Simulation summary

Crystal  System  Theory  Remark  Result
O interstitial in amorphous InGaZnO4  at a site where it rests at charge 0 as a peroxide ion, with O bonded to In at 2.15 Å, Ga at 2.20 Å, In at 2.30 Å, and O bonded to Ga at 1.95 Å, Zn at 2.13 Å  DD-PBE0  a learned potential made the glass; not checked against measurements, and a related check on crystals missed; a single hole may be bound too weakly; one site in one model; includes a lasting rearrangement of the glass  effective electron correlation energy (U) -1.59 eV
near-interface oxygen vacancy at SiO2/4H-SiC(11-20)  1.7 Å from interface 2 in a-SiO2, coordinated by 2 Si  TASK  one site in one model; the defect moves or rebonds away from this site; the same calculation in HSE06 missed its lab check  defect effective U parameter centered on charge state +1 -0.16 eV; defect effective U parameter centered on charge state 0 2.56 eV
N on O's site in amorphous In-Ga-Zn oxide (In:Ga:Zn = 1:4:1)  at an O site originally bonded to Ga at 1.83 Å, Ga at 1.87 Å, Ga at 1.97 Å  HSE06 (relaxed in HSE06)  a learned potential made the glass; not checked against measurements, and a related check on crystals missed; one site in one model  effective electron correlation energy (U) -0.08 eV
O vacancy near the amorphous HfO2/amorphous InGa3Zn2O8 interface  layer: amorphous InGa3Zn2O8, distance from interface 1: 0.7 Å, bonded atoms: 1 Ga + 1 Hf + 1 Zn  HISS  one site in one model; a nearby site is lower; a lower state of another sort isn't counted; includes a wider rearrangement of the stack; not converged with the cell's size; a lower structure may be missing; the same calculation in HSE06 missed its lab check  defect effective U parameter centered on charge state +1 -1.52 eV
substitutional N at the O site in a-InGaZnO with In:Ga:Zn = 3:1:1  O site, d(O–In) = 2.10, 2.18, 2.23, 2.40 Å in the pristine structure  HISS  a learned potential made the glass; not checked against measurements, and a related check on crystals missed; a single hole may be bound too weakly; one site in one model  effective electron correlation energy (U) 0.38 eV
interstitial O2 molecule in a-GaZnO with Ga:Zn = 1:2  void-adjacent site whose q = 0 configuration is triplet O2 with neither O metal-bound  HSE06  a learned potential made the glass; not checked against measurements, and a related check on crystals missed; one site in one model; includes a lasting rearrangement of the glass  effective electron correlation energy (U) -0.27 eV
interstitial oxygen in amorphous indium gallium zinc oxide (In:Ga:Zn = 1:2:1)  site that forms a peroxide in charge state 0, with one O bonded to Ga at 1.91 and 2.11 Å and the other to Ga at 1.95 Å and Zn at 2.03 Å  r²SCAN  a learned potential made the glass; not checked against measurements, and a related check on crystals missed; a single hole may be bound too weakly; one site in one model; includes a lasting rearrangement of the glass  effective electron correlation energy (U) -0.61 eV
O vacancy near the amorphous ZrO2/amorphous SiO2 interface  distance to interface 1 = 0.3 Å, in a-ZrO2, nearest neighbors 1 × Si, 1 × Zr  TASK  one site in one model; a lower structure may be missing; the same calculation in HSE06 missed its lab check  defect effective U parameter centered on charge state +1 -1.94 eV
an interstitial O2 molecule in amorphous In-Ga-Zn oxide (In:Ga:Zn = 1:1:2)  at a site beside a void where it rests at charge 0 as a triplet O2 molecule, with O bonded to no metal, and O bonded to Zn at 2.36 Å, Zn at 2.44 Å  DD-PBE0  a learned potential made the glass; not checked against measurements, and a related check on crystals missed; one site in one model  effective electron correlation energy (U) -0.09 eV
interstitial H near the a-Al2O3/a-InGa3Zn2O8 interface  amorphous InGa3Zn2O8 layer, 4.0 Å away from interface 1, bonded to 1 oxygen when the charge is +1, and to 1 gallium and 1 zinc when it is -1  TASK  one site in one model; includes a wider rearrangement of the stack; the same calculation in HSE06 missed its lab check  defect effective U parameter centered on charge state 0 -5.22 eV
a Si dangling bond (backed by two Si and one O) near the interface of HfO2/nitrided SiO2 on Si(001)  0.4 Å into the Si from interface 4, the lower (001) face of Si against SiO2  r²SCAN  one site in one model; the same calculation in HSE06 failed its lab check  defect effective U parameter centered on charge state 0 0.88 eV
interstitial H near the a-SiO2/a-InGaZnO4 interface  host a-SiO2, depth from interface 2: 4.1 Å, bonded neighbors: 1 O at q = +1, 1 Si at q = -1  HSE06  one site in one model; not converged with the cell's size; this method missed its lab check  defect effective U parameter centered on charge state 0 -2.28 eV
interstitial H near the interface of Al2O3 on As-terminated In0.5Ga0.5As(001)  0.3 Å into the amorphous Al2O3 from interface 2, the lower As-terminated (001) face of In0.5Ga0.5As against Al2O3, bonded to 1 O at charge +1, bonded to 2 Al at charge -1  HISS  one site in one model; includes a wider rearrangement of the stack; the H stays a proton, with its electrons on the stack's own atoms; its depth differs with its charge; the same calculation in HSE06 missed its lab check  defect effective U parameter centered on charge state 0 -0.64 eV
peroxide O-O bond arising from self-trapping of holes (net charge +2) in amorphous In-Ga-Zn-O with [In]:[Ga]:[Zn] = 1:1:4  on atoms within a few angstroms of one oxygen site at the valence band top, originally bonded to zinc atoms at 1.87, 1.94 and 1.96 Å  HISS  a learned potential made the glass; not checked against measurements, and a related check on crystals missed; a single hole may be bound too weakly; one site in one model; a lower form of another sort isn't counted  effective electron correlation energy (U) -1.17 eV
O at an interstitial site in amorphous In-Zn oxide (In:Zn = 2:1 at. ratio)  peroxo site (q = 0 geometry), O(1)–In 2.11/2.23 Å, O(2)–Zn 1.97 Å, O(2)–In 2.20 Å  HISS  a learned potential made the glass; not checked against measurements, and a related check on crystals missed; a single hole may be bound too weakly; one site in one model  effective electron correlation energy (U) -0.90 eV
O at an interstitial site in amorphous In-Ga oxide (In:Ga = 1:2 at. ratio)  site that forms a peroxide in charge state 0, with one O bonded to Ga at 1.97 and 1.99 Å and the other to Ga at 2.13 Å and In at 2.23 Å  HSE06 (relaxed in HSE06)  a learned potential made the glass; not checked against measurements, and a related check on crystals missed; one site in one model  effective electron correlation energy (U) -1.04 eV
near-interface V_N in a SiO2/Si3N4 stack  1.1 Å from interface 2 in a-Si3N4, coordinated by 3 Si  HISS  one site in one model; the defect moves or rebonds away from this site; the same calculation in HSE06 missed its lab check  defect effective U parameter centered on charge state 0 0.54 eV
interstitial H defect in the near-interface region of model 2 of the SiO2/Si(001) stack  interface 2, 1.9 Å deep in Si, 2 bonded Si neighbours when charged +1, 1 when charged -1  HISS  one site in one model; the same calculation in HSE06 missed its lab check  defect effective U parameter centered on charge state 0 0.43 eV
interstitial oxygen in amorphous indium gallium zinc oxide (In:Ga:Zn = 5:1:6)  at a site where it rests at charge 0 as a peroxide ion, with O bonded to In at 2.24 Å, In at 2.31 Å, Zn at 2.42 Å, and O bonded to In at 2.20 Å, In at 2.31 Å, In at 2.35 Å  r²SCAN  a learned potential made the glass; not checked against measurements, and a related check on crystals missed; a single hole may be bound too weakly; one site in one model  effective electron correlation energy (U) -0.48 eV
O vacancy near the amorphous ZrO2/amorphous Al2O3 interface  4.2 Å from interface 2 in a-Al2O3, coordinated by 3 Al  HSE06  one site in one model; includes a wider rearrangement of the stack; a lower structure may be missing; this method missed its lab check  defect effective U parameter centered on charge state +1 -1.89 eV
interstitial O2 in an amorphous In–Ga–Zn oxide with atomic ratio In:Ga:Zn = 1:3:2  void-adjacent site whose q = 0 configuration is triplet O2 with neither O metal-bound  DD-PBE0  a learned potential made the glass; not checked against measurements, and a related check on crystals missed; one site in one model  effective electron correlation energy (U) -0.06 eV
STHs (O-O peroxide defect, q = +2) in a-In-Ga-O (In/Ga = 2/1)  in a few-Å radius around an O site at the VB edge, original nearest neighbors Ga 1.88 Å, In 2.09 Å, In 2.55 Å  r²SCAN  a learned potential made the glass; not checked against measurements, and a related check on crystals missed; a single hole may be bound too weakly; one site in one model  effective electron correlation energy (U) -0.34 eV
interstitial H near the interface of pseudomorphic Si on Si0.75Ge0.25(001)  interface 1, 1.3 Å deep in Si, 2 bonded Si neighbours when charged +1, 1 when charged -1  HISS  one site in one model; the same calculation in HSE06 missed its lab check  defect effective U parameter centered on charge state 0 -0.20 eV
interstitial H near the interface of Al2O3 on Si(001)  7.9 Å into the Si from interface 2, the lower (001) face of Si against Al2O3, bonded to 2 Si at charge +1, bonded to 1 Si at charge -1  HSE06  one site in one model; this method missed its lab check  defect effective U parameter centered on charge state 0 -0.10 eV